Simulation summary

We ran DFT-PBEsol on Ag1 Ge1 In1 O4 [I-4, #82] (remark: doubtful) and found that its mh* (harmonic average over directions) is 3.170 m0.

When Ag1 Cu3 Lu1 Mg1 [R3m, #160] is calculated with WC, the DOS near EF (about ±0.2 eV) is 0.497 states/eV per atom.

When C2 Li1 O2 [C2/m, #12] (+2% biaxial strain in the (010) plane) is calculated with DFT-HSE06, the computed band gap is 3.82 eV.

We ran DFT-PBEsol on Ag1 Au1 Ti4 [P4/mmm, #123] and found that its DOS near EF (about ±0.2 eV) is 0.598 states/eV per atom, its shear modulus (VRH average) is 51.37 GPa, its Hill-averaged Young's modulus is 136.9 GPa, its elastic stiffness c11 is 219.3 GPa, its elastic stiffness c12 is 55.35 GPa and its elastic stiffness c13 is 128.9 GPa.

We ran WC on Rh3Al [P4/mbm] and found that its DOS near EF (about ±0.4 eV) is 0.855 states/eV per atom.

When Be1 Bi2 K4 [R-3m, #166] is calculated with WC, the computed band gap is 0.65 eV.

When Ga1 O1 [Imm2, #44] is calculated with DFT-r2SCAN, the lowest zone-centre optic mode frequency (negative when imaginary) is 142.6 cm-1, the ε∞ (isotropic average) is 4.104 and the long-wavelength index of refraction (isotropic average) is 2.026.

We ran DFT (LDA) on Au2 Sr1 Zr1 [P4/mmm, #123] and found that its DOS near EF (about ±0.2 eV) is 0.918 states/eV per atom and its Fermi-surface average of vF is 3.465 10⁵ m/s.